Computed values

With r2SCAN+rVV10, we obtain for the (001) facet of Pt2Bi3Sb (platinum bismuth antimonide) in P21, no. 4 a surface energy of 0.87 J m⁻².
Calculations on the (110) surface of Na3OBr in Pm-3m with r2SCAN yield a surface energy of 0.58 J m⁻².